{"formula": "MnRuCl6", "sg": "No. 12", "xc": "r2SCAN+rVV10", "density [g/cm^3]": 3.369, "mean NN distance [Å]": 2.346, "unit-cell edge length a [Å]": 6.039, "b-axis lattice constant [Å]": 10.57, "c-axis length [Å]": 6.019, "angle β between the conventional lattice vectors a and c [°]": 108.9}
{"formula": "Mg2Au5P2", "sg": "No. 123", "xc": "DFT-r2SCAN", "density [g/cm^3]": 11.37}
{"formula": "Ce2MoO6", "sg": "No. 121", "xc": "DFT-PBEsol", "density [g/cm^3]": 5.756, "mean NN distance [Å]": 2.030, "unit-cell edge length a [Å]": 4.137, "c-axis length [Å]": 15.92, "average Ce-site bond length (6 nearest neighbors) [Å]": 2.341}
{"formula": "Cr5Mo2", "sg": "No. 139", "xc": "DFT-r2SCAN", "density [g/cm^3]": 8.519, "mean NN distance [Å]": 2.508, "unit-cell edge length a [Å]": 2.917, "c-axis length [Å]": 20.70, "average Mo-site bond length (13 nearest neighbors) [Å]": 2.745}
{"formula": "Sr3In3Ge2TaO14", "sg": "No. 150", "xc": "DFT-HSE06", "density [g/cm^3]": 5.602, "mean NN distance [Å]": 1.958, "unit-cell edge length a [Å]": 8.605, "c-axis length [Å]": 5.350, "average In-site bond length (4 nearest neighbors) [Å]": 2.055}
{"formula": "NaMoIn2F6", "sg": "P4/mmm", "case": "P4/mmm order with 33% unlike pairs", "xc": "DFT-HSE06", "density [g/cm^3]": 4.721, "mean NN distance [Å]": 2.217}
{"formula": "Sc4Ag2HgAl", "sg": "No. 166", "xc": "DFT-r2SCAN", "density [g/cm^3]": 6.380, "mean NN distance [Å]": 2.915, "unit-cell edge length a [Å]": 4.853, "c-axis length [Å]": 23.85, "average Hg-site bond length (8 nearest neighbors) [Å]": 2.972}
{"formula": "RbPbTe2", "sg": "I4/mcm", "xc": "DFT-r2SCAN", "density [g/cm^3]": 5.905, "mean NN distance [Å]": 3.226, "unit-cell edge length a [Å]": 8.961, "c-axis length [Å]": 7.674, "average Pb-site bond length (4 nearest neighbors) [Å]": 3.037}
{"formula": "C5H10N2Se2", "sg": "No. 15", "xc": "HSE06+D3", "density [g/cm^3]": 2.240, "mean NN distance [Å]": 1.221, "unit-cell edge length a [Å]": 11.37, "b-axis lattice constant [Å]": 8.925, "c-axis length [Å]": 7.546, "angle β between the conventional lattice vectors a and c [°]": 97.58}
{"formula": "MgIn2HfN4", "sg": "No. 10", "xc": "DFT-r2SCAN", "density [g/cm^3]": 8.557, "mean NN distance [Å]": 2.229, "unit-cell edge length a [Å]": 5.530, "b-axis lattice constant [Å]": 3.256, "c-axis length [Å]": 5.554, "angle β between the conventional lattice vectors a and c [°]": 108.6}
{"formula": "C6H4F4Br2N2", "sg": "No. 2", "xc": "HSE06+D3", "density [g/cm^3]": 2.256, "mean NN distance [Å]": 1.291, "unit-cell edge length a [Å]": 6.123, "b-axis lattice constant [Å]": 5.996, "c-axis length [Å]": 7.554, "d_avg (Br site to first-shell neighbours) [Å]": 1.924}
{"formula": "Cs2TeAt6", "sg": "No. 139", "xc": "DFT-HSE06", "density [g/cm^3]": 6.050, "mean NN distance [Å]": 3.317, "unit-cell edge length a [Å]": 8.623, "c-axis length [Å]": 12.21, "average Cs-site bond length (8 nearest neighbors) [Å]": 4.312}
{"formula": "V2PdSi2", "sg": "P4/mbm", "xc": "DFT-r2SCAN", "density [g/cm^3]": 6.590, "mean NN distance [Å]": 2.401, "unit-cell edge length a [Å]": 6.256, "c-axis length [Å]": 3.405, "average V-site bond length (15 nearest neighbors) [Å]": 2.851}
{"formula": "Zr6TiV3Ag2", "sg": "No. 25", "xc": "DFT-PBEsol", "remark": "doubtful", "density [g/cm^3]": 7.224, "mean NN distance [Å]": 2.838}
{"formula": "CoPt3", "sg": "No. 59", "xc": "DFT-PBEsol", "density [g/cm^3]": 18.97, "mean NN distance [Å]": 2.680, "unit-cell edge length a [Å]": 4.445, "b-axis lattice constant [Å]": 5.393, "c-axis length [Å]": 4.705, "average Pt-site bond length (12 nearest neighbors) [Å]": 2.713}
{"formula": "Ba2HgMoO6", "sg": "No. 87", "xc": "DFT-HSE06", "density [g/cm^3]": 7.438, "mean NN distance [Å]": 2.117, "unit-cell edge length a [Å]": 5.901, "c-axis length [Å]": 8.555, "average Hg-site bond length (6 nearest neighbors) [Å]": 2.347}
{"formula": "Cu4I3Cl", "sg": "No. 215", "case": "(001) biaxial strain, ε = -1%", "xc": "DFT-r2SCAN", "density [g/cm^3]": 5.551, "mean NN distance [Å]": 2.464, "shortest Cl nearest-neighbour distance [Å]": 2.391, "maximum first-shell Cl–neighbour separation r_max [Å]": 2.391, "perpendicular strain ε⊥ along the (001) normal [%]": 1.522}
{"formula": "InAl4BAs6", "sg": "No. 8", "xc": "DFT-r2SCAN", "density [g/cm^3]": 4.260, "mean NN distance [Å]": 2.345, "unit-cell edge length a [Å]": 20.67, "b-axis lattice constant [Å]": 3.964, "c-axis length [Å]": 6.895, "angle β between the conventional lattice vectors a and c [°]": 109.5}
{"formula": "TlVBr6", "sg": "No. 216", "xc": "DFT-HSE06", "density [g/cm^3]": 4.356, "mean NN distance [Å]": 2.573, "unit-cell edge length a [Å]": 10.39, "average Tl-site bond length (12 nearest neighbors) [Å]": 3.676}
{"formula": "BaCoGa6", "sg": "No. 123", "xc": "DFT-r2SCAN", "density [g/cm^3]": 6.686, "mean NN distance [Å]": 2.630, "unit-cell edge length a [Å]": 4.304, "c-axis length [Å]": 8.240, "average Co-site bond length (8 nearest neighbors) [Å]": 2.503}
{"formula": "YCrPd6", "sg": "P4/mmm", "xc": "DFT-PBEsol", "remark": "not the ground state", "density [g/cm^3]": 10.48, "mean NN distance [Å]": 2.728, "unit-cell edge length a [Å]": 3.964, "c-axis length [Å]": 7.864, "average Pd-site bond length (12 nearest neighbors) [Å]": 2.796}
{"formula": "SrAg2Sn2", "sg": "No. 59", "xc": "DFT-r2SCAN", "density [g/cm^3]": 7.039, "mean NN distance [Å]": 2.919, "unit-cell edge length a [Å]": 4.653, "b-axis lattice constant [Å]": 4.672, "c-axis length [Å]": 11.73, "d_avg (Ag site to first-shell neighbours) [Å]": 2.894}
{"formula": "SrPbSnO4", "sg": "No. 63", "xc": "DFT-HSE06", "density [g/cm^3]": 7.566, "mean NN distance [Å]": 2.144, "unit-cell edge length a [Å]": 5.744, "b-axis lattice constant [Å]": 12.67, "c-axis length [Å]": 5.759, "d_avg (Pb site to first-shell neighbours) [Å]": 2.349}
{"formula": "TiCrIrZn", "sg": "No. 216", "case": "uniaxial strain ε = -1% along [001]", "xc": "DFT-PBEsol", "density [g/cm^3]": 10.80, "mean NN distance [Å]": 2.614, "shortest Zn nearest-neighbour distance [Å]": 2.614, "maximum first-shell Zn–neighbour separation r_max [Å]": 2.614, "mean strain normal to the load axis [%]": 0.370}
{"formula": "SrAuSn2Ge", "sg": "No. 107", "xc": "DFT-r2SCAN", "density [g/cm^3]": 7.755, "mean NN distance [Å]": 2.845, "unit-cell edge length a [Å]": 4.835, "c-axis length [Å]": 10.89, "average Sn-site bond length (8 nearest neighbors) [Å]": 3.123}
{"formula": "TiPt2Se5Te", "sg": "No. 156", "xc": "rVV10", "density [g/cm^3]": 7.619, "mean NN distance [Å]": 2.598, "unit-cell edge length a [Å]": 3.787, "c-axis length [Å]": 16.86, "average Ti-site bond length (6 nearest neighbors) [Å]": 2.712}
{"formula": "La2PtP2", "sg": "P63/mmc", "xc": "DFT-r2SCAN", "density [g/cm^3]": 7.469, "mean NN distance [Å]": 2.790, "unit-cell edge length a [Å]": 4.234, "c-axis length [Å]": 15.31, "d_avg (P site to first-shell neighbours) [Å]": 2.828}
{"formula": "ScBi2S4", "sg": "No. 166", "xc": "r2SCAN+rVV10", "density [g/cm^3]": 5.947, "mean NN distance [Å]": 2.658, "unit-cell edge length a [Å]": 3.750, "c-axis length [Å]": 40.66, "average S-site bond length (3 nearest neighbors) [Å]": 2.649}
{"formula": "TiMo3W2PtCu", "sg": "No. 6", "xc": "DFT-r2SCAN", "density [g/cm^3]": 13.14, "mean NN distance [Å]": 2.523, "unit-cell edge length a [Å]": 4.954, "b-axis lattice constant [Å]": 4.937, "c-axis length [Å]": 4.971, "angle β between the conventional lattice vectors a and c [°]": 90.18}
{"formula": "MnZrF6", "sg": "R-3", "experiment": "density 3.18 g/cm³ (hexagonal, LiSbF6 type, X-ray density), a = 5.77, c = 14.14 Å (hexagonal, LiSbF6 type, X-ray powder diffraction)", "xc": "DFT-PBEsol", "density [g/cm^3]": 3.127, "mean NN distance [Å]": 2.016, "unit-cell edge length a [Å]": 5.797, "c-axis length [Å]": 14.24, "average Mn-site bond length (6 nearest neighbors) [Å]": 2.106}
{"formula": "InGa3N2As2", "sg": "P3m1", "xc": "DFT-r2SCAN", "density [g/cm^3]": 5.830, "mean NN distance [Å]": 2.133, "unit-cell edge length a [Å]": 3.701, "c-axis length [Å]": 12.05, "average N-site bond length (4 nearest neighbors) [Å]": 2.140}
{"formula": "BiCl3 (bismuth chloride)", "sg": "No. 59", "experiment": "BiCl3 (Pna21): density 4.75 g/cm³ (given as specific gravity)", "xc": "HSE06+D3", "density [g/cm^3]": 4.344, "mean NN distance [Å]": 2.736, "unit-cell edge length a [Å]": 3.710, "b-axis lattice constant [Å]": 6.999, "c-axis length [Å]": 9.285, "average Bi-site bond length (6 nearest neighbors) [Å]": 2.739}